Computed values

According to r²SCAN, NaCu2VS4 in P-42m has a calculated band gap of 1.11 eV.